Q: What does r2SCAN give for As_Te (site 2 of 2) in ordered ZnSe0.5Te0.5 [No. 25] (16.7% As)?
A: The cell length a is 4.082 Å, the b lattice parameter is 12.45 Å, the cell parameter along the c axis is 5.891 Å, the average distance from the impurity site to the 4 nearest atoms is 2.410 Å and the relative change in volume per atom is -2.310 %.

Q: What does r2SCAN-L give for PdPt3Ca2Ge4 [No. 115]?
A: The average DOS within approximately ±0.4 eV of the Fermi level is 0.454 states/eV per atom.

Q: What does HSE06 give for a neutral Ni-on-Ag antisite in Ni7Ag2 [P-31m] (27-atom cell, Ni-rich) (remark: doubtful: it includes the strain energy of another functional's geometry)?
A: The defect formation enthalpy ΔH_f is -1.65 eV.

Q: What does PBEsol give for the (001) face of Au4Sc [No. 87] (4.0 Å film)?
A: The surface energy is 1.47 J/m^2.